{"formula": "As2LaPd2Sr", "sg": "C2/m, monoclinic", "xc": "r2SCAN+SOC", "DOS within ~0.4 eV of E_F [states/eV per atom]": 0.303}
{"formula": "Hf2SSnTe5", "sg": "Cm, monoclinic", "xc": "mTASK", "DOS within ~0.4 eV of E_F [states/eV per atom]": 0.391}
{"formula": "Pd6CuAu2Zn3", "sg": "Cmmm", "xc": "DFT (PBEsol)", "DOS within ~0.4 eV of E_F [states/eV per atom]": 0.306, "G_VRH [GPa]": 50.72, "E_VRH [GPa]": 138.9, "highest phonon frequency at q = 0 for the cell used in the calculation [cm-1]": 225.5, "excess enthalpy over a mechanical mixture of P4/mmm Pd2AuZn and P4/mmm Pd2CuZn [meV/atom]": 13.48, "ν (Hill average)": 0.369}
{"formula": "As3Ga4N", "sg": "Cm, monoclinic", "xc": "r2SCAN+D4", "DOS within ~0.4 eV of E_F [states/eV per atom]": 0.049}